Computed values

We ran PBEsol on HSE06 geometries on a complex of an O vacancy defect and an Y substitutional on Zr in ZrSiO4 (zirconium silicate) (#141) (charge 0, spin 1/2, about Cs symmetry, nucleus: Zr with 7 O at 2.08 to 2.25 Å, 3.14 Å from the atom with the most spin) (remark: this charge is never the stable one; the isotropic part lacks core polarization) and found that its ⁹¹Zr anisotropic hyperfine coupling constant b (A∥ = a + 2b) is -3.31 MHz. When a complex of a Ti substitutional on Zr and a N substitutional on O in baddeleyite (zirconia) (charge 0, spin 1/2, on the O site with 3 Zr at a mean 2.09 Å, about C1 symmetry, nucleus: Zr with 6 O at 2.05 to 2.25 Å and 1 N at 2.18 Å, 2.18 Å from the atom with the most spin) is calculated with DFT-HSE06 (remark: hardly checked against measurements for such a metal; this charge is never the stable one; the isotropic part lacks core polarization), the ⁹¹Zr anisotropic hyperfine coupling constant b (A∥ = a + 2b) is -1.36 MHz. When Y on Zr's site in HfZrO4 (Pc) (polar orthorhombic phase, Hf and Zr in alternate (001) planes, charge +1, spin 1, about C1 symmetry, nucleus: Zr with 7 O at 2.08 to 2.19 Å, 2.13 Å from the atom with the most spin) is calculated with DFT-HSE06 (remark: a lower, rearranged state exists; the isotropic part lacks core polarization), the ⁹¹Zr anisotropic hyperfine coupling constant b (A∥ = a + 2b) is -0.34 MHz. We ran DD-PBE0 on HSE06 geometries on F on O's site next to Zr on Hf's site in monoclinic HfO2 (P21/c) (charge 0, spin 1/2, on the O site with 3 Hf at a mean 2.08 Å, about C1 symmetry, nucleus: Zr with 6 O at 2.13 to 2.27 Å and 1 F at 2.22 Å, part of the defect and with the most spin) (remark: hardly checked against measurements for such a metal; the orbital term is left out, and may be large; the isotropic part lacks core polarization) and found that its ⁹¹Zr anisotropic hyperfine coupling constant b (A∥ = a + 2b) is -16.7 MHz. When a complex of H at an interstitial site and a Zr substitutional on Al in wurtzite aluminum nitride (#186) (charge +1, spin 1/2, about Cs symmetry, nucleus: Zr with 5 N at 2.04 to 2.90 Å and 1 H at 2.09 Å, part of the defect, 2.09 Å from the atom with the most spin) is calculated with DD-PBE0 on HSE06 geometries (remark: this charge is never the stable one; the isotropic part lacks core polarization), the ⁹¹Zr anisotropic hyperfine coupling constant b (A∥ = a + 2b) is -13.4 MHz. When a complex of a Zr substitutional on Al and a Zn substitutional on Al in sapphire (alumina) (charge -1, spin 1/2, about C1 symmetry, nucleus: Zr with 6 O at 1.96 to 2.23 Å, part of the defect and with the most spin) is calculated with PBEsol on HSE06 geometries (remark: hardly checked against measurements for such a metal; the orbital term is left out, and may be large; the isotropic part lacks core polarization), the ⁹¹Zr anisotropic hyperfine coupling constant b (A∥ = a + 2b) is 26.9 MHz. We ran DD-PBE0 on HSE06 geometries on a complex of a Zr substitutional on Y and a Hf substitutional on Y in cubic yttrium oxide (charge +1, spin 1/2, on the Y site with 6 O at a mean 2.28 Å and the Y site with 6 O at a mean 2.28 Å, about C1 symmetry, nucleus: Zr with 6 O at 2.11 to 2.26 Å, part of the defect and with the most spin) (remark: hardly checked against measurements for such a metal; the orbital term is left out, and may be large; the isotropic part lacks core polarization) and found that its ⁹¹Zr anisotropic hyperfine coupling constant b (A∥ = a + 2b) is -11.2 MHz.